[DFT-r2SCAN] Ta4Rh5Ir4 in I4/m: electric field gradient (EFG) Vzz at tantalum nuclei = -7.52 ×10²¹ V/m², electric field gradient asymmetry η at the tantalum nucleus = 0.34, absolute value of eQV_zz/h at the tantalum nucleus = 576 MHz, highest ν_NQR(Ta) = 122 MHz